{"formula": "PbPuO₅ (lead plutonium oxide)", "sg": "#15", "xc": "r²SCAN", "electron effective mass [m_e]": 7.90}
{"formula": "FrGeAt3", "sg": "R3m", "xc": "r²SCAN+rVV10 shifted to the HSE06 gap", "refractive index at long wavelengths": 2.90, "electronic permittivity": 8.44, "refractive index at 589 nm": 3.36, "birefringence at long wavelengths": 0.040, "birefringence at 589 nm": 0.632, "onset of direct absorption at 1 per μm [eV]": 0.90}